Formula	Symmetry	Method	Theoretical electronic band gap [eV]
Pd2Te3	R-3m	HSE06 hybrid DFT	0.00